First-principles data

Task: estimate the r2SCAN+rVV10 result for wurtzite ZnO with Si on 4.17% of the cation sites and compensating vacancies on 4.17% of the cation sites (stress-free, one quasi-random Zn44Si2O48 cell).
Answer: effective CN of Zn 3.9, average first-shell bond length of Zn 1.962 Å, effective CN of Si 3.9, average first-shell bond length of Si 1.648 Å, effective CN of O 3.6 and average first-shell bond length of O 1.926 Å

Q: What does r2SCAN+rVV10 give for wurtzite ZnO with Mg on 50% of the cation sites ((0001) film at +2% biaxial strain, one quasi-random Zn24Mg24O48 cell)?
A: The effective CN of Zn is 4.0, the average first-shell bond length of Zn is 1.986 Å, the effective CN of Mg is 4.0, the average first-shell bond length of Mg is 1.977 Å, the effective CN of O is 4.0 and the average first-shell bond length of O is 1.981 Å.